At the HSE06 level, a (100)-oriented Ga$_2$In$_3$Te$_3$Se$_2$ surface (I4/mmm) (4.2 Å thick) shows a calculated electronic band gap of 0.00 eV. At the PET-OMAD-S (machine-learned potential) level, the neutral neon interstitial in Sn$_3$Y$_2$Sb (I4$_1$/amd) (supercell size: 24 atoms, reference: pure elements) shows a defect formation enthalpy ΔH$_f$ of 3.49 eV. At the LDA level, a (0001)-oriented RhIr$_2$ surface (P$\bar{3}$m1) (6.6 Å thick) (remark: doubtful: it includes the strain energy of another functional's geometry) shows a γ$_{surf}$ of 2.84 J/m2. According to HSE06, neutral antisite gold on the tin sublattice (site 1 of 3) in Sn$_4$Au$_3$Ba$_2$As (P$\bar{4}$m2) (30-atom supercell) has a density of states within about 0.4 eV of the Fermi energy of 0.379 states/eV per atom. According to HSE06, neutral antisite lanthanum on the gold sublattice in AuLaO$_3$ (P2$_1$/m) (30-atom supercell) has a calculated width of the largest electronic gap close to E$_F$ of 3.542 eV and a calculated energy gap between occupied and unoccupied states of 3.542 eV. According to TM, a (010)-oriented PtRuO$_4$ surface (P2$_1$/c) (6.7 Å thick) (remark: doubtful: it includes the strain energy of another functional's geometry) has a γ$_{surf}$ of 1.80 J/m2. According to PBEsol+DMFT, Nb3GaC (Cmcm) has a highest long-lived on-site d-electron moment in the paramagnetic (PM) phase of 0.062 μB, an instantaneous d-shell moment (maximum over sites) of 1.708 μB and a quasiparticle mass renormalisation of 1.093. At the r2SCAN+SOC level, Cu$_3$Fr$_3$Sb$_2$ (R$\bar{3}$m) shows a V/N of 36.6 Å3/atom.